reaction RuF5* → RuF4* + F* on Ru/Si-terminated CsCl-type RuSi(110) with 7.2 CH3 per nm² preadsorbed, simulation cell of 0.97 nm² in the surface plane | rev-vdW-DF2 (remark: the saddle has no imaginary mode on a rigid slab; the surface itself rearranges; the layer rearranges into a higher form than its reference, and a lower one may exist; the saddle is mainly another motion than the bond's breaking) | d_TS(Ru-F), breaking bond 2.30 Å | total net Bader charge of the adsorbed species in the TS geometry -2.26 e | zero-point energy correction to the forward activation energy -0.05 eV